First-principles data

Ba2CaS3 in Immm by r²SCAN (remark: doubtful) → electron effective mass m* 0.44 m0
AgMnBr3 in C2/m by r²SCAN → electron effective mass m* 0.30 m0
Hf2SSe3 in Pmn21, 2D form, N = 2 layers by rVV10 → electron effective mass m* 0.35 m0
BeTlSbCl6 in P3, 2D form, 1-layer-thick film by rVV10 → electron effective mass m* 5.02 m0